the reaction Ru(dmbd)(CO)3* → Ru(CH3C(CH)C(CH2)CH3)(CO)3* + H* on Ru(0001) precovered with 3.8 CO per nm², 1.59 nm² cell, dmbd: 2,3-dimethylbutadiene by harmonic transition-state theory on optB88-vdW//rev-vdW-DF2 (remark: the same calculation in rev-vdW-DF2 missed its lab check on clean surfaces' barriers; a ligand is bound by another atom than usual; an adsorbed state may be short-lived; may be too fast, as any rise to the separated fragments isn't counted) → decadic logarithm of the forward rate coefficient in s⁻¹ at 200 °C 10.1, decadic logarithm of the forward rate coefficient in s⁻¹ at 300 °C 10.6, decadic logarithm of the forward rate coefficient in s⁻¹ at 400 °C 11.0
reaction of adsorbed RhCl(CO)2 with adsorbed H to give adsorbed Rh(CO)2 and adsorbed HCl on Rh(211) pre-covered with 11.2 H atoms per nm², slab area 1.07 × 10⁻¹⁴ cm² per cell by harmonic transition-state theory on rev-vdW-DF2 (remark: this method missed its lab check on clean surfaces' barriers; the barrier may be too low, as DFT didn't follow the whole path; DFT didn't follow the whole path; may be too fast, as any rise to the separated fragments isn't counted) → log₁₀(k1/s⁻¹), forward step, per site with θ = 1 for each adsorbed reactant, T = 200 °C 0.1, log₁₀(k1/s⁻¹), forward step, per site with θ = 1 for each adsorbed reactant, T = 300 °C 2.7, log₁₀(k1/s⁻¹), forward step, per site with θ = 1 for each adsorbed reactant, T = 400 °C 4.5
the reaction (CH3)3CNH2* → CH3C(CH2)(CH3)NH2* + H* on Ir(111) precovered with 2.9 PF3 per nm², 1.03 nm² cell by harmonic transition-state theory on rev-vdW-DF2 (remark: this method missed its lab check on clean surfaces' barriers; may be too fast, as any rise to the separated fragments isn't counted) → decadic logarithm of the forward rate coefficient in s⁻¹ at 200 °C 4.4, decadic logarithm of the forward rate coefficient in s⁻¹ at 300 °C 5.8, decadic logarithm of the forward rate coefficient in s⁻¹ at 400 °C 6.7